Calculated properties

crystal	space group	case	theory	remark	surface energy [J/m²]
orthorhombic VO2(001) slab	Pnma	16.8-Å-thick slab	WC	doubtful: it includes the strain energy of another functional's geometry	1.08